First-principles data

Task: estimate the r2SCAN result for a neutral Ge-on-Ni antisite (site 2 of 3) in Ru3Pd2Ni3Ge8 (Pm) (32-atom cell, from the pure elements).
Answer: energy of formation 2.6 eV

Q: What does AM05 give for a neutral Al vacancy defect (site 3 of 5) in Al7 In1 N8 (Cm, #8) (32-atom supercell, referenced to the pure elements) (remark: doubtful: it includes the strain energy of another functional's geometry)?
A: The energy of formation is 9.1 eV.

Task: estimate the r2SCAN result for a neutral O vacancy defect (4-fold site) in Ca2 O4 Pt1 (Cmmm, #65) (28-atom supercell, referenced to the pure elements).
Answer: energy of formation 2.9 eV

Q: What does SevenNet-0 (machine-learned potential) give for a neutral Zn vacancy in Zn2In3 (P63/mmc) (30-atom cell, Zn-rich)?
A: The energy of formation is 0.2 eV.

Task: estimate the HSE06 result for a neutral Au vacancy defect in Ag1 Au2 Cu2 Pd2 (C2/m, #12) (28-atom supercell, referenced to the pure elements) (remark: doubtful: it includes the strain energy of another functional's geometry).
Answer: energy of formation 1.2 eV

Q: What does PET-OMat-S (machine-learned potential) give for a neutral In-on-P antisite (next to 4 In) in Al1 As5 In6 P2 (Cm, #8) (42-atom supercell, referenced to the pure elements)?
A: The energy of formation is 2.0 eV.

Task: estimate the PBEsol result for a neutral O vacancy (1-fold site) in Na2TiGeO5 (P4/nmm) (36-atom cell, from the pure elements).
Answer: energy of formation 6.0 eV

Task: estimate the MACE-MPA-0+D3(BJ) (machine-learned potential) result for a neutral Mg vacancy defect (site 2 of 2) in Mg3 O7 Zn4 (C2, #5) (28-atom supercell, referenced to the pure elements).
Answer: energy of formation 7.5 eV

Q: What does PBEsol give for a neutral Zr vacancy defect (site 1 of 7) in C3 N4 Zr7 (Cm, #8) (42-atom supercell, referenced to the pure elements)?
A: The energy of formation is 6.6 eV.

Q: What does PBEsol give for a neutral Si vacancy in CaPdAlSi2 (I-4m2) (45-atom cell, from the pure elements)?
A: The energy of formation is 1.1 eV.

Q: What does PET-OMAD-S (machine-learned potential) give for a neutral Au vacancy defect (6-fold site) in Au5 Y1 (F-43m, #216) (supercell of 24 atoms, under yttrium-rich conditions)?
A: The energy of formation is -0.2 eV.

Q: What does PET-OMat-S (machine-learned potential) give for a neutral Sc-on-La antisite in Cu4 La1 Sc1 (P6/mmm, #191) (24-atom supercell, referenced to the pure elements)?
A: The energy of formation is 0.6 eV.

Q: What does HSE06 give for a neutral Ru vacancy defect (site 5 of 8) in Mo1 Ru12 W3 (Pmm2, #25) (32-atom supercell, referenced to the pure elements) (remark: doubtful: it includes the strain energy of another functional's geometry)?
A: The energy of formation is 3.0 eV.

Task: estimate the HSE06 result for a neutral W vacancy defect (site 4 of 4) in Mo1 N8 W7 (P2, #3) (32-atom supercell, referenced to the pure elements) (remark: doubtful: it includes the strain energy of another functional's geometry).
Answer: energy of formation -2.9 eV

Task: estimate the vdW-DF3-opt2 result for a neutral Se vacancy (site 2 of 2) in NbSe2ICl (P-1) (30-atom cell, from the pure elements) (remark: doubtful: it includes the strain energy of another functional's geometry).
Answer: energy of formation 0.6 eV

Task: estimate the HSE06 result for a neutral Mg vacancy defect in Mg2 Pb3 S4 Se1 (C2/m, #12) (30-atom supercell, referenced to the pure elements) (remark: doubtful: it includes the strain energy of another functional's geometry).
Answer: energy of formation 4.2 eV

Task: estimate the HSE06 result for a neutral Pd vacancy defect (next to 3 Au, 6 Pd and 3 Zn) in Au2 Pd5 Zn2 (C2/m, #12) (36-atom supercell, referenced to the pure elements) (remark: doubtful: it includes the strain energy of another functional's geometry).
Answer: energy of formation 1.4 eV

Task: estimate the PET-MAD-S 1.6 (machine-learned potential) result for a neutral N vacancy defect (site 2 of 2) in Hf5 N6 Sc1 (C2/m, #12) (36-atom supercell, referenced to the pure elements).
Answer: energy of formation 3.6 eV

Q: What does PBEsol give for a neutral In interstitial in Au3 In4 La1 (P4/mmm, #123) (32-atom supercell, referenced to the pure elements)?
A: The energy of formation is 1.2 eV.

Task: estimate the PBEsol result for a neutral As vacancy defect (next to 2 Al and 2 In) in Al1 As2 In3 Sb2 (Pmm2, #25) (32-atom supercell, referenced to the pure elements).
Answer: energy of formation 2.9 eV

Task: estimate the r2SCAN result for a neutral La vacancy defect in Ag2 In3 La3 Rh1 (P31m, #157) (27-atom supercell, referenced to the pure elements).
Answer: energy of formation 2.8 eV

Q: What does MACE-MPA-0 (machine-learned potential) give for a neutral I vacancy defect in Co1 I1 Te1 (Pmmn, #59) (24-atom supercell, referenced to the pure elements) (remark: doubtful: it includes the strain energy of another functional's geometry)?
A: The energy of formation is 1.7 eV.

Q: What does mBEEF give for a neutral Nb-on-Ta antisite in Nb1 S8 Ta2 W1 (P-6m2, #187) (36-atom supercell, referenced to the pure elements) (remark: doubtful: it includes the strain energy of another functional's geometry)?
A: The energy of formation is -0.1 eV.

Q: What does r2SCAN give for a neutral Sr vacancy defect in Ag4 Ca3 Sr1 (Pmm2, #25) (32-atom supercell, referenced to the pure elements)?
A: The energy of formation is 2.0 eV.

Task: estimate the HSE06+D3(BJ) result for neutral H at an interstitial site in Br6 Li2 Pd1 (P-31m, #162) (27-atom supercell, referenced to the pure elements) (remark: doubtful: it includes the strain energy of another functional's geometry).
Answer: energy of formation 0.4 eV

Task: estimate the OFR2 result for a neutral Cr vacancy defect in Cr1 Mn1 Si1 V1 (F-43m, #216) (32-atom supercell, referenced to the pure elements) (remark: doubtful: it includes the strain energy of another functional's geometry).
Answer: energy of formation 0.7 eV

Q: What does r2SCAN give for a neutral Mo-on-Nb antisite (site 2 of 2) in Mo1 Nb2 S8 Zr1 (P3m1, #156) (36-atom supercell, referenced to the pure elements) (remark: doubtful: it includes the strain energy of another functional's geometry)?
A: The energy of formation is 0.9 eV.

Task: estimate the revTPSS result for a neutral Ge vacancy (next to 2 Ge and 2 Sn) in Sn4SiGe3 (Pmm2) (32-atom cell, from the pure elements) (remark: doubtful: it includes the strain energy of another functional's geometry).
Answer: energy of formation 0.6 eV

Q: What does HSE06 give for a neutral F vacancy defect in F3 Se1 Sr3 (R-3, #148) (28-atom supercell, referenced to the pure elements)?
A: The energy of formation is 6.3 eV.

Task: estimate the AM05 result for a neutral Ag-on-Ba antisite in Ag1 Au1 Ba2 Sb2 (P-6m2, #187) (24-atom supercell, referenced to the pure elements) (remark: doubtful: it includes the strain energy of another functional's geometry).
Answer: energy of formation 4.1 eV

Task: estimate the HSE06 result for a neutral Al vacancy defect (site 2 of 3) in Al5 Nb1 Ni1 Ru5 (I-4m2, #119) (24-atom supercell, referenced to the pure elements) (remark: doubtful: it includes the strain energy of another functional's geometry).
Answer: energy of formation 4.8 eV

Q: What does HSE06 give for a neutral Ba vacancy defect (next to 6 As and 6 Au) in As4 Au2 Ba3 Zn2 (P-3m1, #164) (33-atom supercell, referenced to the pure elements) (remark: doubtful: it includes the strain energy of another functional's geometry)?
A: The energy of formation is 3.5 eV.